## ZrCu3 (P63/mmc), (0001) surface, 6.3 Å film
HISS results
calculated E<sub>gap</sub>: 0.00 eV

## CoTi, (001)-oriented film, thickness: approx. 8 Å
hybrid DFT (HSE06) results
calculated E<sub>gap</sub>: 0.00 eV

## PbClI (P3m1), free-standing 2D crystal, 2-layer
DFT (LDA) results
calculated E<sub>gap</sub>: 2.51 eV

## Mo<sub>4</sub>VTa<sub>5</sub> (P4/mmm), (110) face, slab thickness = 4.5 Å
hybrid DFT (HSE06) results
calculated E<sub>gap</sub>: 0.00 eV

## Bi<sub>2</sub>O<sub>2</sub>ClBr (P4mm), free-standing 2D crystal, 1-layer
HSE06@PBE results
calculated E<sub>gap</sub>: 3.51 eV

## CuI<sub>2</sub>Cl (P2<sub>1</sub>/m)
evGW0@r2SCAN results
calculated E<sub>gap</sub>: 1.40 eV

## Y<sub>5</sub>P<sub>4</sub>Sb (R-3m), (11-20) face, slab thickness = 8.0 Å
BEEF-vdW results
calculated E<sub>gap</sub>: 0.00 eV

## AlHf<sub>4</sub>P (P4/mcc), (101) face, slab thickness = 8.2 Å
r2SCAN+SOC results
calculated E<sub>gap</sub>: 0.00 eV